an As dangling bond (backed by one As, one Ga and one In) with added OH near the interface of Al2O3 on As-terminated In0.5Ga0.5As(001) (0.9 Å into the In0.5Ga0.5As from interface 1, the upper As-terminated (001) face of In0.5Ga0.5As against Al2O3) was studied in TASK (remark: one site in one model; shallow levels aren't counted; a lower structure may be missing; the passivant doesn't stay bonded at the defect; the defect moves or rebonds away from this site), where its preferred charge state in the p-type limit (Fermi level at the In₀.₅Ga₀.₅As VBM) equals -1 e and its stable defect charge state at EF = EC of In₀.₅Ga₀.₅As equals -2 e.